Simulation summary

Task: estimate the anisotropic Eliashberg theory in r2SCAN result for TiAl3-type NbGa3.
Answer: Tc within anisotropic Migdal-Eliashberg theory at the r2SCAN level 0.0 K

Q: What does r2SCAN meta-GGA give for YAlAc2O6 in Fm-3m?
A: The heat of formation is -3.57 eV atom⁻¹.